Computed values

TaTiMoS6 [P3m1] | rVV10+SOC | density of states within about 0.2 eV of the Fermi level 0.437 states/eV per atom
Nb6CN2 [P312] | HSE12 | elastic constant C33 509.2 GPa | elastic constant C44 156.9 GPa | Poisson's ratio (Hill average) 0.271 | longitudinal speed of sound in a polycrystal 7.727 km/s | transverse speed of sound in a polycrystal 4.330 km/s | elastic Debye temperature 605.0 K
BeZnTe2 [I-42d] | GW (G₀W₀@r2SCAN) | calculated smallest direct gap 3.032 eV
L10 VRh | DFT-PBEsol | formation energy -0.38 eV/atom
Sc3Ir2Cu [Cmmm] | DFT-PBEsol | volume 16.3 Å³/atom
Ca₂AgIn [Fm-3m, #225] | rev-vdW-DF2 | calculated band gap 0.00 eV
BAl₃N₃P [Amm2, #38] | PET-OMat-S (machine-learned potential) (remark: without LO-TO splitting) | highest zone-center phonon 772 cm-1
ordered Cd₀.₅Zn₀.₅Sn₀.₅Ge₀.₅S₂ [Pm, #6] | DFT-HSE06 | calculated smallest direct gap 1.567 eV | hole mass (harmonic mean over directions) 0.726 m_e
palmierite-type Ba₃V₂O₈, -1% (0001) biaxial strain | DFT-HSE06 | calculated smallest direct gap 5.677 eV | energy relative to the unstrained cell 1.245 meV/atom | mean in-plane stress, positive in tension -1.270 GPa [expt.: unstrained Ba3V2O8 (rhombohedral, R-3m): optical gap = 4.0 eV (fundamental absorption boundary, optical absorption)]
TiO [P-6m2] | RPA@r2SCAN | formation energy -2.64 eV/atom [expt.: TiO (phase not stated): formation enthalpy = -542.7 kJ/mol (298.15 K)]
BiNbO₄ [C2/c, #15], -1% (001) biaxial strain | DFT-HSE06 | lowest optical phonon at the zone centre (negative if imaginary) 68.35 cm⁻¹
Mg₂SiTe₄ [I-42m, #121] | DFT-PBEsol | bulk modulus 23 GPa